DFT results

| Compound | Space group | System | Functional | Remark | Result |
|---|---|---|---|---|---|
| ordered Ga₀.₁₂₅Al₀.₈₇₅N | #8 | Al-site Na (Na_Al), ordered compound, not a random alloy, Wyckoff site 2a, 4 × N at d_avg = 1.90 Å | HSE | a lower state may be missing | FWHM at 300 K of the luminescence from electron capture by a centre of charge -1 0.59 eV |
| 4H-SiC | P63mc | Ta on Si's site, on the 2a site with 4 C neighbours at a mean 1.88 Å | DD-RSH-CAM | a lower state may be missing | emission FWHM at 300 K for hole capture in charge state 0 0.44 eV |
| zinc-blende AlSb | - | Ni in an interstitial position (Niᵢ) | HSE | a lower state may be missing; this method missed its lab check on levels | FWHM at 300 K of the luminescence from electron capture by a centre of charge +1 0.26 eV |
| cristobalite-like GeSe₂ | #122 | Se-site H (H_Se) | HSE | a charge may not be stable; this method missed its lab check on levels | FWHM at 300 K of the luminescence from electron capture by a centre of charge 0 0.42 eV |
| alpha-Al2O3 | R-3c | Be on Al's site | DD-RSH-CAM | this method missed its lab check on levels | FWHM at 300 K of the luminescence from electron capture by a centre of charge 0 0.89 eV |
| 2H-MoS2 | P63/mmc | Cr on Mo's site | HSE | this method missed its lab check on levels | emission FWHM at 300 K for hole capture in charge state -1 0.21 eV |
| ordered In₀.₁₂₅Al₀.₈₇₅N | #8 | In-site Zn (Zn_In), alloy with ordered site occupancies | HSE | a charge may not be stable; a lower state may be missing; not checked against measurements | FWHM at 300 K of the luminescence from electron capture by a centre of charge 0 0.53 eV |
| low quartz (SiO₂) | - | O-site As (As_O) | HSE | not checked against measurements | emission FWHM at 300 K for hole capture in charge state -1 0.72 eV |
| t-ZrO₂ | - | Zr-site W (W_Zr) | DD-RSH-CAM | - | emission FWHM at 300 K for hole capture in charge state +1 0.76 eV |
| monoclinic HfO₂ | - | Fe in an interstitial position (Feᵢ) | DD-RSH-CAM | a lower state may be missing; this method missed its lab check on levels | emission FWHM at 300 K for hole capture in charge state +1 0.63 eV |
| ordered In₀.₇₅Al₀.₂₅As | #215 | Al-site Cu (Cu_Al), alloy with ordered site occupancies | HSE | may be too deep; this method missed its lab check on levels | emission FWHM at 300 K for hole capture in charge state -2 0.19 eV |
| cubic BP | - | P-site F (F_P) | DD-RSH-CAM | - | FWHM at 300 K of the luminescence from electron capture by a centre of charge +1 0.23 eV |
| cubic BAs | F-43m | Ni on B's site | HSE | this method missed its lab check on levels | FWHM at 300 K of the luminescence from electron capture by a centre of charge 0 0.26 eV |
| YAG (Y₃Al₅O₁₂) | - | Al-site Ti (Ti_Al), substitutional site 16a, coordination number 6 with O ligands, mean bond length at the site 1.92 Å | HSE | this method missed its lab check on levels | emission FWHM at 300 K for hole capture in charge state 0 0.75 eV |
| cubic diamond (C) | - | substitutional Pb atom (Pb_C) | HSE | not converged with the cell's size | FWHM at 300 K of the luminescence from electron capture by a centre of charge +1 0.38 eV |
| CuAu-ordered Ga₀.₅Al₀.₅As | - | Al-site Sb (Sb_Al), alloy with ordered site occupancies | HSE | - | emission FWHM at 300 K for hole capture in charge state +1 0.27 eV |
| c-BN | - | Mo in an interstitial position (Moᵢ) | HSE | a lower state may be missing; not converged with the cell's size; this method missed its lab check on levels | FWHM at 300 K of the luminescence from electron capture by a centre of charge +1 0.64 eV |
| zinc-blende Ge₀.₅Si₀.₅ | - | Ge-site Rh (Rh_Ge) | HSE | not converged with the cell's size | emission FWHM at 300 K for hole capture in charge state -1 0.30 eV |
| rutile TiO₂ | - | Ti-site P (P_Ti) | DD-RSH-CAM | this method missed its lab check on levels | emission FWHM at 300 K for hole capture in charge state 0 0.70 eV |
| zinc-blende AlAs | F-43m | Na on Al's site | DD-RSH-CAM | - | FWHM at 300 K of the luminescence from electron capture by a centre of charge -1 0.30 eV |
| wurtzite CdSe | #186 | Cd-site Sb (Sb_Cd) | DD-RSH-CAM | - | FWHM at 300 K of the luminescence from electron capture by a centre of charge +2 0.34 eV |
| ordered Hf₀.₅Zr₀.₅O₂ | #65 | P in an interstitial position (Pᵢ) | DD-RSH-CAM | a lower state may be missing; a charge may not be stable; this method missed its lab check on levels | emission FWHM at 300 K for hole capture in charge state -4 0.53 eV |
| cubic Y₂O₃ | - | Y-site C (C_Y), 24d Wyckoff site with 6 oxygen neighbors, average site–O distance 2.28 Å | HSE | a charge may not be stable; this method missed its lab check on levels | emission FWHM at 300 K for hole capture in charge state -2 0.93 eV |
| Ta3N5 | Cmcm | interstitial Ti | HSE | a lower state may be missing; this method missed its lab check on levels | emission FWHM at 300 K for hole capture in charge state +3 0.53 eV |
| rhombohedral perovskite LaAlO₃ | - | Al-site C (C_Al) | HSE | a charge may not be stable; this method missed its lab check on levels | emission FWHM at 300 K for hole capture in charge state 0 1.06 eV |
| alpha-AlF₃ | - | Al-site Zr (Zr_Al) | HSE | this method missed its lab check on levels | emission FWHM at 300 K for hole capture in charge state 0 0.83 eV |
| beta-Si₃N₄ | - | O in an interstitial position (Oᵢ) | DD-RSH-CAM | a lower state may be missing; this method missed its lab check on levels | emission FWHM at 300 K for hole capture in charge state -2 0.85 eV |
| rhombohedral BaTiO₃ | #160 | Ba-site Fe (Fe_Ba) | DD-RSH-CAM | this method missed its lab check on levels | emission FWHM at 300 K for hole capture in charge state 0 0.69 eV |
| cassiterite (SnO₂) | - | Ru in an interstitial position (Ruᵢ) | HSE | a lower state may be missing; this method missed its lab check on levels | emission FWHM at 300 K for hole capture in charge state +2 0.60 eV |
| 2H-WS₂ | #194 | S-site F (F_S) | HSE | this method missed its lab check on levels | FWHM at 300 K of the luminescence from electron capture by a centre of charge +1 0.40 eV |
| wurtzite GaN | #186 | Ga-site Sb (Sb_Ga) | DD-RSH-CAM | a charge may not be stable | emission FWHM at 300 K for hole capture in charge state +1 0.59 eV |
| zinc-blende CdTe | #216 | Cd-site vanadium | HSE | this method missed its lab check on levels | FWHM at 300 K of the luminescence from electron capture by a centre of charge +1 0.29 eV |